First-principles data

formula	system	functional	remark	magnitude of the vacuum potential step across the slab [eV]
slab model of the tetragonal HfO2 (100) surface (P42/nmc, free-standing, 8 cation layers)	indexed on a 3.6 × 3.6 × 5.2 Å cell, with 3 H2O taken up on each face per 37 Å² cell	r2SCAN on r2SCAN+rVV10 geometries	not checked against measurements; it may have no barrier to the lower form; some molecules are loosely bound and turn easily; sensitive to the arrangement of H; only metastable	0.01
m-Hf0.5Zr0.5O2 (011) slab in vacuum (P21/c, 8 cation layers)	Hf and Zr in alternate planes, with 3 H2O taken up on each face per 38 Å² cell	LDA on r2SCAN+rVV10 geometries	not checked against measurements; sensitive to the arrangement of H	0.05
a free-standing (100) film of 6 cation layers cut from antipolar orthorhombic (Pbca) ZrO2	indexed on a 10.1 × 5.3 × 5.1 Å cell, with 1 HF taken up on each face per 27 Å² cell	LDA on r2SCAN+rVV10 geometries	not checked against measurements; sensitive to the arrangement of H	0.02
free-standing β-Ga2O3 (001) slab (C2/m phase) with 6 cation layers	indexed on a 12.2 × 3.0 × 5.8 Å cell, 2×1 cell, with 4 HF taken up on each face per 37 Å² cell	r2SCAN on r2SCAN+rVV10 geometries	not checked against measurements; some molecules are loosely bound and turn easily; sensitive to the arrangement of H	0.01